Task: estimate the r²SCAN result for Ag3AlIn4Sr2 in P-4m2, No. 115.
Answer: absorption of a small sphere in water (400 to 700 nm) 22 μm²/μm³ and absorption of a small sphere in water (700 to 1350 nm) 5.8 μm²/μm³

Q: What does r²SCAN give for AgCuLa2 in Pmc21, No. 26?
A: The absorption of a small sphere in water (400 to 700 nm) is 26 μm²/μm³ and the absorption of a small sphere in water (700 to 1350 nm) is 4.5 μm²/μm³.

Task: estimate the r²SCAN result for Cu5Pd6Zr in Cmmm, No. 65.
Answer: absorption of a small sphere in water (400 to 700 nm) 13 μm²/μm³ and absorption of a small sphere in water (700 to 1350 nm) 4.7 μm²/μm³

Task: estimate the r²SCAN result for MnNiRhIn in F-43m.
Answer: absorption of a small sphere in water (400 to 700 nm) 20 μm²/μm³ and absorption of a small sphere in water (700 to 1350 nm) 7.5 μm²/μm³

Q: What does r²SCAN give for SiY2Zn3 in Pmm2, No. 25?
A: The absorption of a small sphere in water (400 to 700 nm) is 23 μm²/μm³ and the absorption of a small sphere in water (700 to 1350 nm) is 7.6 μm²/μm³.

Task: estimate the r²SCAN result for PtSn2Y in P4/nmm, No. 129.
Answer: absorption of a small sphere in water (400 to 700 nm) 16 μm²/μm³ and absorption of a small sphere in water (700 to 1350 nm) 5.7 μm²/μm³

Task: estimate the r²SCAN result for B2 IrSc in Pm-3m, No. 221.
Answer: absorption of a small sphere in water (400 to 700 nm) 24 μm²/μm³ and absorption of a small sphere in water (700 to 1350 nm) 3.5 μm²/μm³

Q: What does r²SCAN give for RhAuAl2 in P4/mmm?
A: The absorption of a small sphere in water (400 to 700 nm) is 22 μm²/μm³ and the absorption of a small sphere in water (700 to 1350 nm) is 4.4 μm²/μm³.

Task: estimate the r²SCAN result for Ag3PdSr4 in Pmm2, No. 25.
Answer: absorption of a small sphere in water (400 to 700 nm) 37 μm²/μm³ and absorption of a small sphere in water (700 to 1350 nm) 8.4 μm²/μm³

Task: estimate the r²SCAN result for InIrRhTi in F-43m, No. 216.
Answer: absorption of a small sphere in water (400 to 700 nm) 8.0 μm²/μm³ and absorption of a small sphere in water (700 to 1350 nm) 4.4 μm²/μm³

Q: What does r²SCAN give for Ga6SrY2 in P6/mmm, No. 191?
A: The absorption of a small sphere in water (400 to 700 nm) is 15 μm²/μm³ and the absorption of a small sphere in water (700 to 1350 nm) is 6.4 μm²/μm³.

Task: estimate the r2SCAN+rVV10 result for AgSbTe2 in P4/mmm, No. 123.
Answer: absorption of a small sphere in water (400 to 700 nm) 29 μm²/μm³ and absorption of a small sphere in water (700 to 1350 nm) 2.0 μm²/μm³

Q: What does r²SCAN give for NiRh2Sn4 in R-3m, No. 166?
A: The absorption of a small sphere in water (400 to 700 nm) is 14 μm²/μm³ and the absorption of a small sphere in water (700 to 1350 nm) is 6.5 μm²/μm³.

Q: What does r2SCAN+rVV10 give for Bi2SY3 in P-3m1, No. 164?
A: The absorption of a small sphere in water (400 to 700 nm) is 14 μm²/μm³ and the absorption of a small sphere in water (700 to 1350 nm) is 7.8 μm²/μm³.

Q: What does r²SCAN give for Ca5Cu2Sn5 in Immm?
A: The absorption of a small sphere in water (400 to 700 nm) is 14 μm²/μm³ and the absorption of a small sphere in water (700 to 1350 nm) is 8.3 μm²/μm³.

Q: What does r²SCAN give for Rh3Ir2Pt3 in Immm?
A: The absorption of a small sphere in water (400 to 700 nm) is 7.5 μm²/μm³ and the absorption of a small sphere in water (700 to 1350 nm) is 1.5 μm²/μm³.

Q: What does r²SCAN give for NiIr2 in Immm?
A: The absorption of a small sphere in water (400 to 700 nm) is 7.7 μm²/μm³ and the absorption of a small sphere in water (700 to 1350 nm) is 2.0 μm²/μm³.

Task: estimate the r²SCAN result for Np3Se4 in I-43d, No. 220.
Answer: absorption of a small sphere in water (400 to 700 nm) 8.5 μm²/μm³ and absorption of a small sphere in water (700 to 1350 nm) 5.4 μm²/μm³

Task: estimate the r²SCAN result for Pt3Sc3Zn in Cmcm, No. 63.
Answer: absorption of a small sphere in water (400 to 700 nm) 21 μm²/μm³ and absorption of a small sphere in water (700 to 1350 nm) 4.9 μm²/μm³

Q: What does r²SCAN give for TaTiW14 in Cmmm, No. 65?
A: The absorption of a small sphere in water (400 to 700 nm) is 11 μm²/μm³ and the absorption of a small sphere in water (700 to 1350 nm) is 4.2 μm²/μm³.

Task: estimate the r²SCAN result for AuNb3Ta2 in P4/mmm, No. 123.
Answer: absorption of a small sphere in water (400 to 700 nm) 15 μm²/μm³ and absorption of a small sphere in water (700 to 1350 nm) 3.9 μm²/μm³

Task: estimate the r²SCAN result for Nb3SiN in Cmcm.
Answer: absorption of a small sphere in water (400 to 700 nm) 12 μm²/μm³ and absorption of a small sphere in water (700 to 1350 nm) 4.4 μm²/μm³

Task: estimate the r²SCAN result for BPrPt4 in P6/mmm, No. 191.
Answer: absorption of a small sphere in water (400 to 700 nm) 14 μm²/μm³ and absorption of a small sphere in water (700 to 1350 nm) 3.9 μm²/μm³

Task: estimate the r²SCAN result for Ca4PtAu in P4/mmm.
Answer: absorption of a small sphere in water (400 to 700 nm) 54 μm²/μm³ and absorption of a small sphere in water (700 to 1350 nm) 5.7 μm²/μm³

Task: estimate the r2SCAN+rVV10 result for Bi3La8SeTe4 in R-3m, No. 166.
Answer: absorption of a small sphere in water (400 to 700 nm) 12 μm²/μm³ and absorption of a small sphere in water (700 to 1350 nm) 17 μm²/μm³

Q: What does r²SCAN give for Ti2Ga3 in P4/m?
A: The absorption of a small sphere in water (400 to 700 nm) is 13 μm²/μm³ and the absorption of a small sphere in water (700 to 1350 nm) is 5.1 μm²/μm³.

Q: What does r²SCAN give for Al2Au4CuSr in R-3m, No. 166?
A: The absorption of a small sphere in water (400 to 700 nm) is 24 μm²/μm³ and the absorption of a small sphere in water (700 to 1350 nm) is 2.4 μm²/μm³.

Q: What does r²SCAN give for Y2Sc2Sn2N in I4/mmm?
A: The absorption of a small sphere in water (400 to 700 nm) is 18 μm²/μm³ and the absorption of a small sphere in water (700 to 1350 nm) is 5.2 μm²/μm³.

Q: What does r²SCAN give for GaIn2Sr in Amm2, No. 38?
A: The absorption of a small sphere in water (400 to 700 nm) is 11 μm²/μm³ and the absorption of a small sphere in water (700 to 1350 nm) is 4.4 μm²/μm³.

Q: What does r²SCAN give for La3Au2O in C2/c?
A: The absorption of a small sphere in water (400 to 700 nm) is 32 μm²/μm³ and the absorption of a small sphere in water (700 to 1350 nm) is 7.7 μm²/μm³.

Q: What does r²SCAN give for B2DyRh3 in P6/mmm, No. 191?
A: The absorption of a small sphere in water (400 to 700 nm) is 18 μm²/μm³ and the absorption of a small sphere in water (700 to 1350 nm) is 3.7 μm²/μm³.

Q: What does r²SCAN give for Au8Ca3Si3 in C2/m, No. 12?
A: The absorption of a small sphere in water (400 to 700 nm) is 21 μm²/μm³ and the absorption of a small sphere in water (700 to 1350 nm) is 5.1 μm²/μm³.